a lone In ad-atom on Ir(100) was studied in r2SCAN+rVV10, where its shortest adatom–Ir bond length at the saddle point of the hop with the lowest activation energy equals 2.70 Å, its elevation above the unadsorbed surface's outermost atom at the activated state of the easiest hop equals 2.33 Å, its QTAIM (Bader) charge at the saddle point of the lowest-barrier hop equals 0.57 e and its absolute value of the Hirshfeld-projected spin moment on the adatom, easiest-hop TS equals 0.00 Bohr magnetons.